DFT results

When a Ga atom (bonded to 4 O; 3.87 Å from the defect) at interstitial H (charge +1; as a hydroxyl; nearest metals Zn at 2.3 Å, Zn at 2.4 Å, Zn at 2.5 Å, In at 2.5 Å and In at 2.7 Å) in amorphous InGaZnO4 is calculated with HSE06 on r²SCAN geometries (remark: such values missed their lab check; a learned potential made the glass), the C_Q (e²qQ/h) of ⁷¹Ga is 20.7 MHz.

When a Ga atom (bonded to 5 O; to 6 O without the defect; 3.03 Å from the defect) at interstitial H (charge -1; as a hydroxyl; nearest metals Ga at 2.4 Å, In at 2.5 Å, In at 2.8 Å, Ga at 2.9 Å and Ga at 3.0 Å) in amorphous In-Ga oxide (In:Ga = 1:2) is calculated with LAK on r²SCAN geometries (remark: such values missed their lab check; a learned potential made the glass; it may ionize in a larger cell; metals trap two of the electrons, and in HSE06 such forms are almost never as stable as charge +1), the C_Q (e²qQ/h) of ⁷¹Ga is 18.0 MHz.

We ran r²SCAN on a Ga atom (bonded to 4 O; to 5 O without the defect; 3.79 Å from the defect) at an O vacancy holding one H (charge +1; as H on metal; the missing O was bonded to 2 Ga and 1 Zn; nearest metals Ga at 2.0 Å, Ga at 2.0 Å, Zn at 2.9 Å, Ga at 3.2 Å and Ga at 3.3 Å) in In-Ga-Zn oxide (amorphous, 1:3:2 metal atomic ratio) (remark: such values missed their lab check; a learned potential made the glass) and found that its C_Q (e²qQ/h) of ⁷¹Ga is 24.7 MHz and its electric field gradient asymmetry parameter is 0.42.

We ran r²SCAN on a Ga atom (bonded to 5 O at 1.81 to 2.09 Å) in In-Ga-Zn oxide (amorphous, 5:1:6 metal atomic ratio) (defect-free, melt-quenched sample 4) (remark: such values missed their lab check; a learned potential made the glass) and found that its C_Q (e²qQ/h) of ⁷¹Ga is 10.3 MHz and its electric field gradient asymmetry parameter is 0.63.

When a Ga atom (bonded to 5 O at 1.81 to 2.25 Å) in amorphous Ga2O3 (defect-free, quenched sample 1) is calculated with LAK on r²SCAN geometries (remark: such values missed their lab check; a learned potential made the glass), the C_Q (e²qQ/h) of ⁷¹Ga is 22.0 MHz.

When a Ga atom (bonded to 4 O; to 5 O without the defect; 2.52 Å from the defect) at interstitial H (charge -1; as a hydroxyl; nearest metals Zn at 2.5 Å, Ga at 2.5 Å, Zn at 2.5 Å, In at 2.6 Å and In at 2.8 Å) in amorphous In-Ga-Zn oxide (In:Ga:Zn = 3:1:1) is calculated with LAK on r²SCAN geometries (remark: such values missed their lab check; a learned potential made the glass; it may ionize in a larger cell; metals trap two of the electrons, and in HSE06 such forms are almost never as stable as charge +1; includes a lasting rearrangement of the glass), the C_Q (e²qQ/h) of ⁷¹Ga is 21.7 MHz.

When a Ga atom (bonded to 4 O at 1.82 to 1.85 Å) in amorphous In-Ga-Zn oxide (In:Ga:Zn = 4:2:3) (defect-free, quenched sample 2) is calculated with HSE06 on r²SCAN geometries (remark: such values missed their lab check; a learned potential made the glass), the C_Q (e²qQ/h) of ⁷¹Ga is 6.7 MHz.

We ran HSE06 on r²SCAN geometries on a Ga atom (bonded to 4 O; 3.76 Å from the defect) at an O vacancy holding one H (charge -1; as H on metal; the missing O was bonded to 2 Ga and 1 Zn; nearest metals Ga at 1.6 Å, Ga at 1.7 Å, Zn at 2.1 Å, Zn at 2.6 Å and Zn at 3.5 Å) in amorphous Ga-Zn-O with Ga:Zn = 1:2 (remark: such values missed their lab check; a learned potential made the glass; metals trap two of the electrons, and in HSE06 such forms are almost never as stable as charge +1; the sign means little, as η is near 1) and found that its C_Q (e²qQ/h) of ⁷¹Ga is 17.4 MHz.

We ran r²SCAN on a Ga atom (bonded to 4 O; 3.21 Å from the defect) at an O vacancy holding two H (charge +2; as one H on metal and a hydroxyl; the missing O was bonded to 3 In; nearest metals In at 1.8 Å, In at 2.3 Å, In at 2.3 Å, In at 3.2 Å and In at 3.6 Å) in In-Ga-Zn oxide (amorphous, 10:1:1 metal atomic ratio) (remark: such values missed their lab check; a learned potential made the glass) and found that its C_Q (e²qQ/h) of ⁷¹Ga is 12.2 MHz and its electric field gradient asymmetry parameter is 0.84.

We ran r²SCAN on a Ga atom (bonded to 4 O at 1.82 to 1.86 Å) in In-Ga-Zn oxide (amorphous, 2:1:2 metal atomic ratio) (defect-free, melt-quenched sample 2) (remark: such values missed their lab check; a learned potential made the glass) and found that its C_Q (e²qQ/h) of ⁷¹Ga is 12.0 MHz and its electric field gradient asymmetry parameter is 0.59.

We ran HSE06 on r²SCAN geometries on a Ga atom (bonded to 5 O at 1.92 to 2.10 Å) in amorphous In-Ga-O with In:Ga = 3:1 (defect-free, melt-quenched sample 4) (remark: such values missed their lab check; a learned potential made the glass) and found that its C_Q (e²qQ/h) of ⁷¹Ga is 12.2 MHz.

When a Ga atom (neighbours O at 1.82, 1.87 and 1.89 Å; H at 1.57 Å; nearest metal Ga at 2.85 Å; 1.57 Å from the defect) at an O vacancy holding one H (charge +1; as H on metal; the missing O was bonded to 2 Ga and 1 Zn; nearest metals Ga at 1.8 Å, Zn at 2.0 Å, Ga at 2.5 Å, Zn at 3.1 Å and Ga at 3.3 Å) in amorphous Ga-Zn oxide (Ga:Zn = 2:1) is calculated with HSE06 on r²SCAN geometries (remark: such values missed their lab check; a learned potential made the glass), the C_Q (e²qQ/h) of ⁷¹Ga is 21.7 MHz and the electric field gradient asymmetry parameter is 0.69.

We ran HSE06 on r²SCAN geometries on a Ga atom (bonded to 4 O; 2.94 Å from the defect) at an O vacancy (charge +2; the missing O was bonded to 2 In, 1 Ga and 1 Zn; nearest metals In at 2.3 Å, In at 2.3 Å, Zn at 2.5 Å, Ga at 2.9 Å and In at 3.3 Å) in In-Ga-Zn oxide (amorphous, 5:1:3 metal atomic ratio) (remark: such values missed their lab check; a learned potential made the glass; the structure isn't a minimum in HSE06; includes a lasting rearrangement of the glass; the sign means little, as η is near 1) and found that its C_Q (e²qQ/h) of ⁷¹Ga is -22.9 MHz.

When a Ga atom (bonded to 4 O; 3.56 Å from the defect) at interstitial H (charge -1; as H on metal; nearest metals Zn at 1.6 Å, Ga at 2.6 Å, Ga at 2.7 Å, Ga at 3.1 Å and Ga at 3.1 Å) in In-Ga-Zn oxide (amorphous, 2:3:1 metal atomic ratio) is calculated with HSE06 on r²SCAN geometries (remark: such values missed their lab check; a learned potential made the glass; usually not the lowest form at this charge), the C_Q (e²qQ/h) of ⁷¹Ga is -20.5 MHz.

When a Ga atom (bonded to 4 O; 3.76 Å from the defect) at an O vacancy (charge 0; the missing O was bonded to 1 In, 1 Ga and 2 Zn; nearest metals Zn at 1.8 Å, Ga at 2.1 Å, In at 2.5 Å, Zn at 2.6 Å and Zn at 2.9 Å) in In-Ga-Zn oxide (amorphous, 1:1:2 metal atomic ratio) is calculated with HSE06 on r²SCAN geometries (remark: such values missed their lab check; a learned potential made the glass), the C_Q (e²qQ/h) of ⁷¹Ga is -12.6 MHz.

When a Ga atom (bonded to 5 O; 3.05 Å from the defect) at an O vacancy holding two H (charge +2; as one H on metal and a hydroxyl; the missing O was bonded to 1 In and 3 Ga; nearest metals Ga at 1.9 Å, Ga at 2.2 Å, Ga at 2.3 Å, In at 2.5 Å and Ga at 3.6 Å) in amorphous In-Ga-O with In:Ga = 1:5 is calculated with r²SCAN (remark: such values missed their lab check; a learned potential made the glass; the sign means little, as η is near 1), the C_Q (e²qQ/h) of ⁷¹Ga is 16.7 MHz and the electric field gradient asymmetry parameter is 0.96.